First-principles data

With DFT (PBEsol), we obtain for InCuO (space group No. 67) (remark: doubtful) a density of states within about 0.2 eV of the Fermi level of 0.103 states/eV per atom.
With DFT (PBE), we obtain for Ni₂CuSn (space group No. 216) (at a pressure of 8 GPa) a density of states within about 0.2 eV of the Fermi level of 0.540 states/eV per atom and a mean Fermi velocity of 6.305 10⁵ m/s.
With DFT (r2SCAN), we obtain for cubic Laves phase lanthanum dialuminide (space group No. 227) (at a pressure of 4.5 GPa) a density of states within about 0.2 eV of the Fermi level of 0.535 states/eV per atom.
Calculations on TaN (space group P63mc) with DFT (PBE) yield a density of states within about 0.2 eV of the Fermi level of 0.197 states/eV per atom.